Calculated properties

aluminum (Al) (Fm-3m, no. 225), in tension along [110], other stresses relaxed / DFT-r2SCAN / distance between the Al-Al neighbours that the load stretches most (at 0% tensile strain) 2.820 Å / distance between the Al-Al neighbours that the load stretches most (at 1% tensile strain) 2.848 Å / distance between the Al-Al neighbours that the load stretches most (at 2.5% tensile strain) 2.891 Å / distance between the Al-Al neighbours that the load stretches most (at 5% tensile strain) 2.961 Å / distance between the Al-Al neighbours that the load stretches most (at 7.5% tensile strain) 3.032 Å / distance between the Al-Al neighbours that the load stretches most (at 10% tensile strain) 3.102 Å